Computed values

diffusion of the pair of substitutional Si and a vacancy on Ta sites along the (11-21) twin boundary in WC-type TaN was studied in GGA-PBEsol (remark: not checked against measurements; not relaxed in its magnetic state), where its minimum migration barrier over directions, relative to the bulk value equals -0.64 eV and its migration barrier in the easiest direction minus the bulk's, plus the segregation energy equals -3.34 eV.
diffusion of the interstitial H along the Σ13 (510)[001] symmetric tilt grain boundary in diamond-cubic Si (q = 0 e) was studied in GGA-PBEsol (remark: not checked against measurements; a filled level lies in the conduction band, so the defect's own charge may not be the cell's), where its minimum migration barrier over directions, relative to the bulk value equals 0.15 eV and its migration barrier in the easiest direction minus the bulk's, plus the segregation energy equals -0.40 eV.